Formula & Symmetry & System & Functional & Remark & Result \\
\hline
SiC & F-43m & interstitial Na at the Si core of the 90° Shockley partial, Burgers vector 1/6⟨112⟩, line along ⟨110⟩, glide plane (111), core structure: glide set, with the double-period reconstruction, one defect per 12.3 Å of line & HSE06 on r2SCAN geometries & the same calculation in r2SCAN missed its lab check in Si & binding energy to the dislocation (positive if they attract, Fermi level 0.64 eV above the valence band) 3.17 eV; binding energy to the dislocation (positive if they attract, Fermi level 2.23 eV above the valence band) 3.17 eV \\
cubic InP (indium phosphide) & F-43m, No. 216 & Li_i at the P core of the perfect 60° dislocation, Burgers vector 1/2⟨110⟩, line along ⟨110⟩, glide plane (111), core structure: glide set, with a 5/7 ring and a single period, one defect per 16.7 Å of line & HSE06 on r2SCAN geometries & the same calculation in r2SCAN missed its lab check in Si; includes the potential of a charged line, which depends on the cell & binding energy to the dislocation (positive if they attract, Fermi level 0.81 eV above the valence band) 0.53 eV; binding energy to the dislocation (positive if they attract, Fermi level 1.2 eV above the valence band) 0.53 eV \\
GaSb & F-43m & Si on Sb's site at the Ga core of the 90° Shockley partial, Burgers vector 1/6⟨112⟩, line along ⟨110⟩, glide plane (111), core structure: glide set, with the double-period reconstruction, one defect per 17.3 Å of line & r2SCAN & this method missed its lab check in Si; only the best place tried, as it's hardly bound or is repelled; includes the potential of a charged line, which depends on the cell & binding energy to the dislocation (positive if they attract, charge -1) -0.21 eV \\
cubic Si (silicon) & Fd-3m, No. 227 & Si interstitial at the vacancy-type Frank partial, Burgers vector 1/3⟨111⟩, line along ⟨110⟩, fault plane (111), core structure: 5/7 ring, with every atom fourfold, one defect per 15.4 Å of line & HSE06 on r2SCAN geometries & the same calculation in r2SCAN missed its lab check; may include the metastable core's own relaxation & binding energy to the dislocation (positive if they attract, Fermi level 0.17 eV above the valence band) 2.01 eV; binding energy to the dislocation (positive if they attract, Fermi level 0.92 eV above the valence band) 3.12 eV \\
cubic GaP (gallium phosphide) & F-43m, No. 216 & Si-on-Ga substitution at the P-core perfect 60° dislocation, Burgers vector 1/2⟨110⟩, line along ⟨110⟩, glide plane (111), core structure: glide set, with a 5/7 ring and a single period, one defect per 15.4 Å of line & HSE06 on r2SCAN geometries & the same calculation in r2SCAN missed its lab check in Si; includes the potential of a charged line, which depends on the cell & binding energy to the dislocation (positive if they attract, Fermi level 0.68 eV above the valence band) 0.64 eV; binding energy to the dislocation (positive if they attract, Fermi level 1.51 eV above the valence band) 0.64 eV \\
cubic Ge (germanium) & Fd-3m, No. 227 & Te replacing Ge at a full screw dislocation, Burgers vector 1/2⟨110⟩, line along ⟨110⟩, core structure: glide set, reconstructed with a double period, one defect per 16.1 Å of line & dielectric-dependent r2SCAN hybrid on r2SCAN geometries & the same calculation in r2SCAN missed its lab check in Si; the clean core has a lower form, which was corrected for; an electronic state is unsure & binding energy to the dislocation (positive if they attract, Fermi level 48% of the way up the gap, charge 0 at the core and +2 in the bulk) 1.08 eV \\